MnGe [P2_13]; PET-OMat-S (machine-learned potential); atomic volume: 13.7 Å3/atom
SnHfS4 [Cmmm], (001) plane strained biaxially by +1.5%, remaining dimensions unchanged; DFT-PBEsol; mean NN distance: 2.509 Å; minimum distance from S to its nearest neighbors: 2.498 Å; longest S bond length in the first coordination shell: 2.691 Å
Al8Mn4La [I4/mmm]; DFT-PBEsol; atomic volume: 15.4 Å3/atom
Ga2CuAuO4 [P-6m2], pressure: 6 GPa; DFT-PBEsol; unit cell dimension a: 2.946 Å; lattice parameter c: 11.80 Å; theoretical density: 8.689 g/cm3; mean NN distance: 1.930 Å; minimum distance from Ga to its nearest neighbors: 1.972 Å; longest Ga bond length in the first coordination shell: 1.978 Å